Simulation summary

1. LiWN2 (space group P6_3/mmc): r2SCAN PDOS of W d orbitals at E_F 0.95 per eV per W atom